DFT results

Task: estimate the DFT (r2SCAN) result for TlSbF6 (space group R-3m) (remark: doubtful: two programs disagree under PBEsol).
Answer: shortest Tl nearest-neighbour distance 2.950 Å